Computed values

compound & space group & case & functional & work function Φ [eV] \\
\hline
Rh3Te2 & Cmcm & (130) surface & r2SCAN & 4.7 \\
YMgIn & P-62m & (30-31) surface & r2SCAN & 3.8 \\
SnV₆O₁₂ & R-3, No. 148 & (0001)-oriented surface & r2SCAN & 5.0 \\
ScNb₄C₄ & I4/m, No. 87 & (0 0 1)-oriented surface & r2SCAN & 3.6 \\
Zr₂CN & R-3m, No. 166 & (10-14)-oriented surface & r2SCAN & 2.8 \\
Ni₇Zn₂Ga₃ & Fmmm, No. 69 & (0 1 3)-oriented surface, without spin polarization & r2SCAN & 4.9 \\
TiCo₄Ga₃ & I4/mmm, No. 139 & (0 0 1)-oriented surface & r2SCAN & 4.4 \\
ThMg & P4/nmm, No. 129 & (1 0 2)-oriented surface & PBEsol & 3.7 \\
CaCu₂Si₂ & I4/mmm, No. 139 & (1 0 3)-oriented surface & r2SCAN & 3.9 \\
La₅Bi₄Se & Immm, No. 71 & (1 0 3)-oriented surface & r2SCAN & 3.3 \\
Th5Rh2 & C2/c & (100) surface & r2SCAN & 2.7 \\
ZrSb & Cmcm & (010) surface & r2SCAN+rVV10 & 4.6 \\